Crystal & Case & Functional & Remark & Result \\
\hline
SiH3SiH2(ads) on I-precovered Mo(110) with an I areal density of 5.3 × 10^14 cm⁻² & 1.12 nm² cell & rev-vdW-DF2 & the layer rearranges into a higher form than its reference, and a lower one may exist; an adsorbate has partly split; an adsorbed state may be short-lived & net Bader charge on the adsorbate -0.76 e; work function change on adsorption 0.05 eV; highest harmonic wavenumber of the adsorbate 2104 cm-1 \\
InMe3 adsorbed on diamond(111), with one H on each top C atom & coverage 1.14 per nm², intact & r2SCAN+rVV10 & - & net Bader charge on the adsorbate -0.04 e; vacuum level shift on adsorption 0.14 eV \\
HCOOH on the Ru(0001) surface at a 2,4-dimethylpentadienyl precoverage of 1.3 nm⁻² & 1.59 nm² cell, dmpd: 2,4-dimethylpentadienyl & rev-vdW-DF2 & - & net Bader charge on the adsorbate -0.11 e; work function change on adsorption -0.09 eV; highest harmonic wavenumber of the adsorbate 2972 cm-1 \\
O2 adsorbed on fluorinated α-Al2O3(1-102) with 8.2 terminal F and 8.2 bridging F per nm² & coverage 0.82 per nm², intact & r2SCAN+rVV10 & the surface is metastable, as it has a lower form & net Bader charge on the adsorbate 0.00 e; vacuum level shift on adsorption -0.06 eV; magnitude of the adsorbate's Hirshfeld spin moment 1.99 μB \\
CH2OH adsorbed on the Ir(111) surface with 1.9 preadsorbed Cp ligands per nm² & 1.61 nm² cell & rev-vdW-DF2 & the layer has a lower arrangement that the search missed & net Bader charge on the adsorbate -0.14 e; work function change on adsorption -0.08 eV; highest harmonic wavenumber of the adsorbate 3397 cm-1 \\
NbF5 adsorbed on Si-terminated NbSi2(10-12) precovered with 3.3 N(CH3)2 per nm² & 1.53 nm² cell & rev-vdW-DF2 & the surface itself rearranges; an adsorbed state may be short-lived; the search may have missed a lower arrangement of the layer & net Bader charge on the adsorbate -2.08 e; work function change on adsorption 0.35 eV; highest harmonic wavenumber of the adsorbate 565 cm-1 \\
atomic I on Al–Ni-terminated NiAl(110) in the presence of 7.5 preadsorbed I per nm² & 0.94 nm² cell & rev-vdW-DF2 & the layer rearranges into a higher form than its reference, and a lower one may exist & net Bader charge on the adsorbate -0.30 e; work function change on adsorption 0.61 eV; highest harmonic wavenumber of the adsorbate 135 cm-1 \\
CH3CH2OH adsorbed on a (111) rhodium surface already carrying 1.9 acetylacetonate groups per square nanometer & 1.57 nm² cell, acac: acetylacetonate & rev-vdW-DF2 & - & net Bader charge on the adsorbate 0.11 e; work function change on adsorption -0.20 eV; highest harmonic wavenumber of the adsorbate 3081 cm-1 \\
H2 on the fluorinated rutile SnO2(110) surface carrying 4.7 terminal and 4.7 bridging F atoms per nm² & coverage 0.78 per nm², intact & r2SCAN+rVV10 & - & net Bader charge on the adsorbate 0.01 e; vacuum level shift on adsorption -0.03 eV \\
atomic N adsorbed on fluorinated MgO(111), with 13.1 bridging F per nm² & coverage 1.09 per nm² & r2SCAN+rVV10 & - & net Bader charge on the adsorbate 0.00 e; vacuum level shift on adsorption 0.00 eV; magnitude of the adsorbate's Hirshfeld spin moment 2.95 μB \\
Si3H8/N(CH3)2-covered tetragonal MoSi2(112) (Si-terminated, 4.0 N(CH3)2/nm²) & 1.24 nm² cell & rev-vdW-DF2 & - & net Bader charge on the adsorbate 0.00 e; work function change on adsorption 0.10 eV; highest harmonic wavenumber of the adsorbate 2166 cm-1 \\
atomic I adsorbed on Al/Rh-terminated RhAl(110) precovered with 8.9 O per nm² & 1.01 nm² cell & rev-vdW-DF2 & the surface itself rearranges; may include a further rebuilding of the surface & net Bader charge on the adsorbate -0.45 e; work function change on adsorption -0.15 eV; highest harmonic wavenumber of the adsorbate 118 cm-1 \\
atomic H adsorbed on Si-terminated CoSi2(111) precovered with 1.3 iPr-amd per nm² & 1.49 nm² cell, iPr-amd: N,N'-diisopropylacetamidinate & rev-vdW-DF2 & - & net Bader charge on the adsorbate -0.41 e; work function change on adsorption -0.02 eV; highest harmonic wavenumber of the adsorbate 1535 cm-1 \\
AlMe2(OiPr) adsorbed on bare TiN(111), ending in Ti & coverage 1.08 per nm², intact & r2SCAN+rVV10 & the program warned about an electronic state; the slab's magnetism is unchecked; the slab's magnetism is probably much exaggerated; at best metastable, as a reacted form is lower in r2SCAN+rVV10 & net Bader charge on the adsorbate -1.99 e; work function change on adsorption -0.35 eV; magnitude of the adsorbate's Hirshfeld spin moment 0.14 μB \\
Sc(MeCp)3 adsorbed on Al/Sc-terminated Al3Sc(111) precovered with 6.9 CH3 per nm² & 2.03 nm² cell & rev-vdW-DF2 & - & net Bader charge on the adsorbate -0.01 e; work function change on adsorption -0.08 eV; highest harmonic wavenumber of the adsorbate 3157 cm-1 \\
hexafluorobutadiene adsorbed on fluorinated anatase TiO2(101), with 5.2 terminal F and 5.2 bridging F per nm² & coverage 0.86 per nm², intact & r2SCAN+rVV10 & the gap nearly closes, so it's sensitive to the cell and method & net Bader charge on the adsorbate 0.09 e; vacuum level shift on adsorption -0.36 eV \\
CH4 adsorbed on Pt(111), with a quarter layer of O in fcc hollows (2×2) & coverage 0.94 per nm², intact & r2SCAN+rVV10 & - & net Bader charge on the adsorbate 0.02 e; work function change on adsorption -0.18 eV \\
SiH3 on the CH3-modified TaSi2(10-12) slab (silicon termination, initial CH3 surface density 7.9 per nm²) & 1.53 nm² cell & rev-vdW-DF2 & the surface itself rearranges; the layer has a lower arrangement that the search missed & net Bader charge on the adsorbate -0.43 e; work function change on adsorption 0.03 eV; highest harmonic wavenumber of the adsorbate 2052 cm-1 \\
CH3 adsorbed on Si-terminated MnP-type RhSi(011) (axes b < a < c) precovered with 8.8 CH3 per nm² & 1.58 nm² cell & rev-vdW-DF2 & the layer rearranges into a lower form than its reference; the search may have missed a lower arrangement of the layer & net Bader charge on the adsorbate -0.20 e; work function change on adsorption -0.04 eV; highest harmonic wavenumber of the adsorbate 3142 cm-1 \\
SiH2(NHtBu)2 adsorbed on bare bixbyite In2O3(111) & coverage 0.56 per nm², intact & r2SCAN+rVV10 & at best metastable, as a reacted form is lower in r2SCAN+rVV10 & net Bader charge on the adsorbate 0.32 e; vacuum level shift on adsorption -0.52 eV \\
Si/Ti-terminated C54-TiSi2(131) (axes a < b < c) with adsorbed cyclo[CH(SiI2)CHCHCHCH] & - & rev-vdW-DF2 & some starts fell apart, so it may be short-lived & net Bader charge on the adsorbate -1.56 e; work function change on adsorption (one adsorbate per 1.11 nm²) 0.14 eV; highest harmonic wavenumber of the adsorbate 3111 cm-1 \\
NiCl2 adsorbed on Ni-terminated δ-Ni2Si(100) (axes b < a < c) precovered with 5.7 Cl per nm² & 1.05 nm² cell & rev-vdW-DF2 & an adsorbed state may be short-lived; it may split as it lands & net Bader charge on the adsorbate -0.74 e; work function change on adsorption 0.04 eV; highest harmonic wavenumber of the adsorbate 256 cm-1 \\
SiH2Cl2 on hydroxylated m-ZrO2(-111) (2.3 terminal OH, 2.3 bridging OH, 2.3 H2O per nm²) & coverage 0.75 per nm², intact & r2SCAN+rVV10 & partly dissociated, with a bond stretched by over 18%; at best metastable, as a reacted form is lower in r2SCAN+rVV10; a bond of the surface opens & net Bader charge on the adsorbate 0.05 e; vacuum level shift on adsorption 0.19 eV \\
SiH2Cl2 adsorbate on the NiSi(111) slab with mixed Ni–Si termination and a pre-existing Ni adlayer of 7.8 atoms/nm² & 1.16 nm² cell & rev-vdW-DF2 & a pose with a barely broken bond is lower; an adsorbed state may be short-lived; it may split as it lands & net Bader charge on the adsorbate -0.13 e; work function change on adsorption 0.23 eV; highest harmonic wavenumber of the adsorbate 1716 cm-1 \\
MoOCl4 adsorbate on a bare m-HfO2(-111) slab & coverage 0.76 per nm², intact & r2SCAN+rVV10 & - & net Bader charge on the adsorbate -0.37 e; vacuum level shift on adsorption 0.68 eV \\
Sn(NMe2)4 adsorbed on α-cristobalite SiO2(101) with 4.9 F per nm² & coverage 0.61 per nm², intact & r2SCAN+rVV10 & - & net Bader charge on the adsorbate 0.11 e; vacuum level shift on adsorption -1.09 eV \\
SiF4 adsorption complex on clean Ta(110) & coverage 0.81 per nm², intact & r2SCAN+rVV10 & at best metastable, as a reacted form is lower in r2SCAN+rVV10 & net Bader charge on the adsorbate -1.27 e; work function change on adsorption 0.19 eV \\
SiH2Cl2 on Si-H- and NH-terminated β-Si3N4(0001) (6.0 and 6.0 per nm², respectively) & coverage 0.67 per nm², intact & r2SCAN+rVV10 & - & net Bader charge on the adsorbate -0.02 e; vacuum level shift on adsorption 0.24 eV \\
CoCl adsorbate on the CoSi(100) slab with mixed Co–Si termination and a pre-existing Co adlayer of 20.5 atoms/nm² & 1.17 nm² cell & rev-vdW-DF2 & - & net Bader charge on the adsorbate -0.31 e; work function change on adsorption -0.05 eV; highest harmonic wavenumber of the adsorbate 246 cm-1 \\
H2 adsorbed on I-precovered (6.5 nm⁻²) Al-terminated Al3Ta(110) & 1.4 nm² cell & rev-vdW-DF2 & the layer has a lower arrangement that the search missed & net Bader charge on the adsorbate -0.01 e; work function change on adsorption 0.00 eV; highest harmonic wavenumber of the adsorbate 4277 cm-1 \\
Al(Me-amd)(C2H5) adsorbed on Al/Ru-terminated RuAl(110) & Me-amd: N,N'-dimethylacetamidinate & rev-vdW-DF2 & - & net Bader charge on the adsorbate 0.58 e; work function change on adsorption (one adsorbate per 1.01 nm²) -1.15 eV; highest harmonic wavenumber of the adsorbate 3049 cm-1 \\
pyridine adsorbed on AlN(0001), with three F for every four top Al atoms & coverage 1.00 per nm², intact & r2SCAN+rVV10 & the slab has an unscreened polarization field; a bond of the surface opens & net Bader charge on the adsorbate 0.06 e; vacuum level shift on adsorption -0.37 eV \\